Computed values

triclinic Nb₃VO₁₀ in P1 / AM05 (remark: doubtful: it includes the strain energy of another functional's geometry) / energy of formation: -2.7 eV/atom
orthorhombic Sr₄BiSbO in Cmcm / MS-PBEl (remark: doubtful: it includes the strain energy of another functional's geometry) / energy of formation: -1.5 eV/atom
rhombohedral CaHfN₂ in R3̄m / SCAN+rVV10 (remark: doubtful: it includes the strain energy of another functional's geometry) / energy of formation: -1.9 eV/atom
monoclinic ZrNbSe₄ in P2/m / r2SCAN+D3(BJ) / energy of formation: -1.2 eV/atom
BeZnSn2As4 in I-4 / GGA-PBEsol / energy of formation: -0.2 eV/atom
orthorhombic ordered Hf₀.₂₅Zr₀.₅Ti₀.₂₅S₂ in C222 / HSE / energy of formation: -1.5 eV/atom
Pd6Au2Ag in C2/m / HSE (remark: doubtful: it includes the strain energy of another functional's geometry) / energy of formation: -0.1 eV/atom
monoclinic ordered Ba₀.₂₅Sr₀.₇₅Ir in Pm / optB88-vdW (remark: doubtful: it includes the strain energy of another functional's geometry) / energy of formation: -0.3 eV/atom